We ran B3LYP-D4/C-PCM with no outer waters on [Ni(CHN4)(H2O)5]+ in water (octahedral, triplet, ligand bound by 1 ring N; ligand, in any protonation state: tetrazolate) and found that its harmonic wavenumber of the highest-frequency mode is 3822 cm-1.
We ran HSE06 ΔSCF on r2SCAN geometries on P on Al's site in alpha-Al2O3 (R-3c) (charge 0, atom: O with 3 Al at 1.78 to 1.92 Å, 2.4 Å from the defect) (remark: such values missed their lab check) and found that its O 1s core-level shift relative to the perfect crystal is -1.09 eV.
When Y_W in free-standing monolayer 2H-WS2 is calculated with dielectric-dependent range-separated hybrid r2SCAN (remark: a further charge may be stable), the favoured charge state q for EF in the middle of the gap is -1 e, the largest stable q (signed) is 1 e and the most negative stable charge state is -2 e.
We ran r2SCAN+rVV10 on a shorted capacitor of tetragonal (P4mm) PbZr0.5Ti0.5O3 (001) between SrO-ended SrRuO3(001) electrodes (17 cation planes thick, ending in (Zr,Ti)O2, ordered alloy, cubic perovskite SrRuO3 strained to fit the film, abrupt single-domain model, at the interface that the polarization points away from) (remark: not checked against measurements) and found that its N_contacts/A for Zr(film)–O(electrode) is 3.1 per nm², its shortest Zr(film)–O(electrode) distance is 2.21 angstrom, its mean contact distance between the film's zirconium and the electrode's oxygen atoms is 2.21 angstrom, its N_contacts/A for Ti(film)–O(electrode) is 3.1 per nm², its shortest Ti(film)–O(electrode) distance is 2.31 angstrom and its mean contact distance between the film's titanium and the electrode's oxygen atoms is 2.31 angstrom.
When an isolated pair of neutral Lu and Pt atoms (lowest electronic state found, spin-unrestricted) is calculated with scalar-relativistic r2SCAN, the number of excess majority-spin electrons at a distance of 1.1 Å is 1, the number of excess majority-spin electrons at a distance of 1.2 Å is 1, the number of excess majority-spin electrons at a distance of 1.3 Å is 1, the number of excess majority-spin electrons at a distance of 1.4 Å is 1, the number of excess majority-spin electrons at a distance of 1.5 Å is 1 and the number of excess majority-spin electrons at a distance of 1.6 Å is 1.
We ran DFT (LDA) on a parallel bilayer of Bi2Se3 on InSe in AbbA BcAbC stacking (atomic planes listed from the bottom, A/B/C for anions, layers strained to share one in-plane unit cell) (remark: not checked against measurements) and found that its valence band edge Ev relative to the vacuum above the top surface is -5.738 eV and its CBM energy referenced to the top-surface vacuum level is -5.083 eV.
When the aqueous conversion of [Si(H2SiO4)(OH)3]⁻ (tetrahedral, singlet, ligand bound by 1 O, protonated at O ×2) to [Si(H3SiO4)(OH)4]⁻ (trigonal bipyramidal, singlet, ligand bound by 1 O, protonated at O ×3) (balanced by liquid water; ligand, in any protonation state: silicate) is calculated with PBE0-D3(BJ)/SMD//B3LYP-D4 with no outer waters (remark: not checked against measurements), the change in standard Gibbs free energy at 25 °C is 18.5 kJ mol⁻¹.
We ran hybrid DFT (HSE06) on Mo_i in wurtzite gallium nitride (P6_3mc) (remark: a lower state may be missing; a further charge may be stable; this method missed its lab check) and found that its upper limit of the stable charge-state range is 4 e and its lowest stable charge state is 0.00 e.
We ran optB88-vdW on rev-vdW-DF2 geometries on an ordered monolayer of the thiol C10H5F17S (R-SH → RS* + H*, R = 1H,1H,2H,2H-perfluorodecyl, H* on a surface anion) on bare monoclinic HfO2(001) (remark: this kind of calculation missed its lab check) and found that its packing density with the lowest energy per molecule among 1.9, 2.53 and 3.79 is 1.90 molecules/nm².
When an O atom (neighbours Ga at 1.85 Å (which has 3 O), Ga at 1.87 Å (5 O), Zn at 1.90 Å (4 O); 2.91 Å from the defect) at interstitial H (charge -1; as H on metal; nearest metals Ga at 1.5 Å, In at 3.0 Å, Ga at 3.2 Å, Ga at 3.4 Å and Ga at 3.5 Å) in amorphous InGaZnO4 of low density (4.75 g/cm³) is calculated with r2SCAN ΔSCF (remark: not checked against measurements; a learned potential made the glass; usually not the lowest form at this charge; without the cell's charged background, about 0.2 eV higher per unit of positive charge), the O 1s binding energy relative to the average for oxygen in the defect-free film is -0.40 eV.
When the gas-phase reaction AsH2(hmds) → AsH + SiMe3(NHSiMe3) (hmds: bis(trimethylsilyl)amido) is calculated with r2SCAN-D4//PBE0-D3(BJ) (remark: not checked against measurements; the products need a change of spin), the one-step enthalpy of the transition state relative to the reactants at 298 K is 170.4 kJ mol⁻¹.
When H at an interstitial site in amorphous Ga-Zn oxide (Ga:Zn = 1:1 at. ratio) (sample #5 (162 atoms), Fermi level at the CBM, relative to ½H2) is calculated with hybrid DFT (HSE06) (remark: a learned potential made the glass; not checked against measurements), the E_form (q = +1, most stable site) is -0.31 eV, the most-stable-site formation energy (charge -1, only hydridic H counted at -1) is 0.17 eV and the defect formation energy at the lowest-energy site (q = -1, OH beside two trapped electrons) is -0.15 eV.
We ran TASK on a near-interface H interstitial at Al2O3 on Al0.25Ga0.75N(0001) (4.6 Å into the Al0.25Ga0.75N from interface 1, the Ga face, (0001), of Al0.25Ga0.75N against Al2O3, bonded to 1 N at charge +1, bonded to 1 Al + 2 Ga at charge -1) (remark: one site in one model; its depth differs with its charge; the same calculation in HSE06 missed its lab check) and found that its E(+1/-1) − EV, with EV of Al0.25Ga0.75N is 2.48 eV.
When polar orthorhombic (Pca21) HfO2 with Sr on 6.25% of the cation sites and compensating vacancies on 3.12% of the O sites ((111) film at -2% biaxial strain, one quasi-random Hf30Sr2O62 cell, single domain, axis 1 the long one and 3 along the polarization as counted from fluorite) is calculated with DFT (r2SCAN) (remark: not checked against measurements), the substrate-clamped piezoelectric constant d33,f in the out-of-plane direction is -5.82 pm/V.
When the gas-phase dissociative electron attachment e⁻ + CFClI2 → CFClI + I⁻ is calculated with r2SCAN-D4//ωB97X-D3(BJ) (remark: not checked against measurements), the reaction threshold energy from thermochemistry at 0 K is -1.35 eV.
We ran RPBE on rescaled PBEsol geometries on the solute Ag on the (111) surface of Cu (Fm-3m) (unreconstructed, with the A step (close-packed, with a square microfacet), on the vicinal (557) surface with terraces 12.4 Å wide, one Ag per 7.6 Å of step) (remark: not checked against measurements) and found that its step-edge binding energy Eb (most favourable terrace site to most favourable step site, positive for attraction to the step) is 0.18 eV, its change in step energy per unit length on moving Ag from the terrace to the step is -23 meV/Å, its log₁₀ of the step/terrace Boltzmann population ratio per site at 25 °C (lowest-energy site of each, dilute limit) is 3.1, its log₁₀ of the step/terrace Boltzmann population ratio per site at 200 °C (lowest-energy site of each, dilute limit) is 1.9 and its log₁₀ of the step/terrace Boltzmann population ratio per site at 400 °C (lowest-energy site of each, dilute limit) is 1.4.
When adsorbed CH2CHCH2 on the (111) surface of platinum (cell cross-section 1.29 nm^2) is calculated with rev-vdW-DF2 (remark: a forced packing, past saturation), the E_f per adsorbate at 7.0 nm⁻² (average, referenced to CH4(g) and H2(g)) is 3.07 eV.
When F_O in bixbyite indium(III) oxide (N_defect = 1e20 cm^-3, charge state +1, free-carrier scattering omitted) is calculated with r2SCAN + T-matrix and Boltzmann transport (remark: this method missed its lab check on dopants that give free carriers; the defect's scattering is probably a little low; the change in the bonds probably reaches beyond the atoms calculated), the lattice thermal conductivity at 300 K with defect scattering from force-constant changes only is 13.1 W m-1 K-1.
When the gas-phase dissociation AlH(NEt2) → Al(NEt2) + H is calculated with r2SCAN-D4//ωB97X-D3(BJ) (remark: not checked against measurements), the 0 K bond dissociation energy is 2.00 eV.
We ran RPBE on r2SCAN+rVV10 geometries on one Mo atom on a free-standing trigonal-prismatic (1H) MoSe2 monolayer with two adjacent Se top-bottom pairs missing (remark: not checked against measurements; leaving the opening costs more) and found that its penetration barrier through the sheet from the landing site is 0.84 eV.
When an O atom (bonded to 1 In and 3 Zn at 1.92 to 2.19 Å) (the higher in coupling of 2 such) in amorphous In-Ga-Zn oxide (In:Ga:Zn = 1:1:4) (defect-free, quenched sample 3) is calculated with r2SCAN with semicore states (remark: such values missed their lab check; a learned potential made the glass), the ¹⁷O quadrupolar coupling constant C_Q is 3.56 MHz.
We ran r2SCAN+rVV10 on rescaled rev-vdW-DF2 geometries on Sb substituting for one Pd atom at a depth of 4.5 Å in Pd(111) (remark: the same calculation in rev-vdW-DF2 missed its lab check on pure metals) and found that its energy change on replacing one palladium atom with antimony drawn from gaseous SbH3 less 3/2 H2, the removed atom going to solid palladium is -3.50 eV.
When AlH3Cl adsorbed on Ir(111) is calculated with rev-vdW-DF2 (remark: this method missed its lab check; a bond is so stretched that an adsorbate may be little more than its pieces), the formation energy with Al(s), HCl(g) and H2(g) as reference states is -4.83 eV.
When decomposition of chemisorbed SiH into hydrogen and silicon adatoms on Rh(211) pre-covered with 20.6 silicon atoms per nm² (cell cross-section 1.07 nm^2) is calculated with optB88-vdW//rev-vdW-DF2 (remark: the same calculation in rev-vdW-DF2 missed its lab check on clean surfaces' barriers; the layer has a lower arrangement that the search missed; the barrier may be too high, as the path starts above the reactants' lowest state; counts from the reactant's rearranged layer; the top may be too high, as its layer is in a higher form than the reactant's; a lower path, on which other bonds change too, may exist), the ΔEa,app (covered − clean), with gas-phase reference states is 3.32 eV.